DFT-HSE06 predicts that Ba4Hg2AsP3 (Cm) has a mixing enthalpy with respect to Cmc21 Ba2HgAs2 and Cmc21 Ba2HgP2 of -2.063 meV atom⁻¹.

MS1 gives Ba4Hg2As3P (Cm) (remark: doubtful: it includes the strain energy of another functional's geometry) a mixing enthalpy with respect to Cmc21 Ba2HgAs2 and Cmc21 Ba2HgP2 of -0.032 meV atom⁻¹.